Computed values

Calculations on Al on Hf's site next to F on O's site in HfZrO4 in Pc (polar orthorhombic phase, Hf and Zr in alternate (001) planes, charge 0, on the O site with 2 Hf at 2.04 to 2.13 Å and 1 Zr at 2.17 Å, atom: Hf with 6 O at 2.01 to 2.25 Å and 1 F at 2.39 Å, 2.4 Å from the defect) with PBEsol ΔSCF on r2SCAN geometries (remark: such values missed their lab check, which had only other elements; the frozen core may make Hf's shifts 10 to 20% too large) yield a core-level Hf 4f binding-energy shift (relative to the perfect crystal) of 0.20 eV. Calculations on a Si interstitial (Si_i) in zinc-blende aluminum antimonide (μ_i = μ_i(pure element) for every species) with HSE06 (remark: a lower state may be missing; not checked against measurements) yield a formation energy with Fermi level in mid gap of 3.50 eV, a most stable charge with Fermi level in mid gap of 1 e, a formation energy with Fermi level at valence band top (charge +2) of 1.87 eV, a formation energy with Fermi level at valence band top (charge +1) of 2.63 eV, a formation energy with Fermi level at valence band top (charge 0) of 3.58 eV and a formation energy with Fermi level at valence band top (charge -2) of 6.42 eV. With B2GP-PLYP-D3(BJ)//ωB97X-D3(BJ), we obtain for the gas-phase dissociative ionization e⁻ + Se(OMe) → Se⁺ + OCH3 + 2 e⁻ (remark: not checked against measurements) a thermochemical threshold energy at 0 K of 11.99 eV. Calculations on one In atom on free-standing single-layer h-BN with an SW (55-77) defect (adsorbed state reached from the upper face, periodic substrate layer of 72 atoms) with HSE06+rVV10 on r2SCAN+rVV10 geometries (remark: the atom heals the defect) yield a highest filled level relative to the vacuum (on the atom's side) of -3.11 eV and a lowest empty level relative to the vacuum (on the atom's side) of -2.22 eV.